With r²SCAN, we obtain for PbFCl-type NdSeF an ε<sub>inf</sub> of 6.10, an ε<sub>0</sub> − ε<sub>∞</sub> of 9.56, a refractive index of 2.47, a birefringence of 0.350, a below-bandgap Fresnel reflectance of 0.179 and an electronic contribution to the polarizability of 8.78 Å³ per formula unit.

With r²SCAN, we obtain for Ag<sub>3</sub>Ga<sub>2</sub>AlSe<sub>6</sub> (space group I-4) an ε<sub>inf</sub> of 7.13, an ε<sub>0</sub> − ε<sub>∞</sub> of 2.68, a refractive index of 2.67, a birefringence of 0.044, a below-bandgap Fresnel reflectance of 0.207 and an electronic contribution to the polarizability of 47.7 Å³ per formula unit.

Calculations on LiFeMoO<sub>4</sub>Cl (space group P2<sub>1</sub>/m) with r2SCAN+U and HSE06 yield an ε<sub>inf</sub> of 3.37, an ε<sub>0</sub> − ε<sub>∞</sub> of 5.21, a refractive index of 1.84, a birefringence of 0.089, a below-bandgap Fresnel reflectance of 0.087 and an electronic contribution to the polarizability of 13.0 Å³ per formula unit.

With r2SCAN and r2SCAN+rVV10, we obtain for Ba4OSe3 (space group Pmm2) (remark: has imaginary modes) an ε<sub>inf</sub> of 4.62, a refractive index of 2.15, a birefringence of 0.006, a below-bandgap Fresnel reflectance of 0.133, an electronic contribution to the polarizability of 34.4 Å³ per formula unit and a maximum polar-mode LO frequency ω<sub>LO</sub> of 329 cm-1.

Calculations on P<sub>2</sub>S<sub>7</sub> (space group P2<sub>1</sub>/c) with r2SCAN and r2SCAN+rVV10 yield an ε<sub>inf</sub> of 4.95, an ε<sub>0</sub> − ε<sub>∞</sub> of 1.05, a refractive index of 2.23, a birefringence of 0.363, a below-bandgap Fresnel reflectance of 0.144 and an electronic contribution to the polarizability of 29.9 Å³ per formula unit.

With HSE06, we obtain for LiSr2ReO6 (space group I4/m) an ε<sub>inf</sub> of 4.08, a refractive index of 2.02, a birefringence of 0.005, a below-bandgap Fresnel reflectance of 0.114 and an electronic contribution to the polarizability of 14.7 Å³ per formula unit.

With r2SCAN and HSE06, we obtain for Tm<sub>2</sub>Cu(SO<sub>4</sub>)<sub>2</sub>(TeO<sub>3</sub>)<sub>2</sub> (space group P-1) an ε<sub>inf</sub> of 3.32, an ε<sub>0</sub> − ε<sub>∞</sub> of 6.13, a refractive index of 1.82, a birefringence of 0.117, a below-bandgap Fresnel reflectance of 0.085 and an electronic contribution to the polarizability of 28.4 Å³ per formula unit.

With r2SCAN+U and HSE06, we obtain for CsVMo2O8 (space group P-3m1) (remark: has imaginary modes) an ε<sub>inf</sub> of 3.20, an ε<sub>0</sub> − ε<sub>∞</sub> of 3.60, a refractive index of 1.79, a birefringence of 0.121, a below-bandgap Fresnel reflectance of 0.080 and an electronic contribution to the polarizability of 23.0 Å³ per formula unit.